Simulation summary

NaScTi2O6 (space group Pmc21) by HSE06 => static dielectric constant 54.0
orthorhombic NaMoO₂(AsO₄) (space group No. 29) by r2SCAN => static dielectric constant 10.7
monoclinic ScICl₄ (space group No. 12) by r²SCAN+rVV10 => static dielectric constant 10.7
monoclinic BaZnB₂O₅ (space group No. 5) by r2SCAN => static dielectric constant 7.6
orthorhombic NaPa₃O₈ (space group No. 65) by r²SCAN+rVV10 => static dielectric constant 22.1
tetragonal PtSe (space group No. 131) by r2SCAN => static dielectric constant 16.1
TlCl3 (space group C2/m) by r²SCAN+rVV10 => static dielectric constant 8.2
monoclinic KBeAs (space group No. 12) by r2SCAN => static dielectric constant 9.5
tetragonal K₂SrTa₂O₇ (space group No. 139) by r2SCAN => static dielectric constant 42.8
monoclinic BaSrNCl (space group No. 11) by PBEsol => static dielectric constant 23.2
TlGa2AsSe6 (space group P1) by r²SCAN+rVV10 => static dielectric constant 16.9
trigonal MgBe₂P₂ (space group No. 164) by r2SCAN => static dielectric constant 16.4
LiF (space group P63/mmc) by r2SCAN => static dielectric constant 6.0; vs measured: LiF (Fm-3m): static permittivity = 9.27 (293 K, at 1 MHz)
rhombohedral Cs₄CaMg₃F₁₂ (space group No. 166) by r2SCAN => static dielectric constant 6.7
ReTc5Sn2As12 (space group Fmm2) by r²SCAN+rVV10 => static dielectric constant 36.6
orthorhombic ZnBe(CN₂)₂ (space group No. 21) by r2SCAN => static dielectric constant 6.7
monoclinic IrICl₂ (space group No. 12) by r²SCAN+rVV10 => static dielectric constant 6.0
BaLa2Se4 (space group I-42d) by r²SCAN+rVV10 => static dielectric constant 19.5
RbCaF3 (space group Pm-3m) by r2SCAN => static dielectric constant 13.2
orthorhombic dilithium hydrogen phosphate (Li₂HPO₄) (space group No. 62) by r2SCAN => static dielectric constant 4.9
orthorhombic LiAuS (space group No. 63) by r²SCAN+rVV10 => static dielectric constant 10.0
orthorhombic CsLiHf₂S₅ (space group No. 63) by r²SCAN+rVV10 => static dielectric constant 18.0
monoclinic Nb₂O₄(TeO₃) (space group No. 5) by r²SCAN+D4 => static dielectric constant 24.9
triclinic Te₃O₇ (space group No. 2) by r²SCAN+rVV10 => static dielectric constant 18.8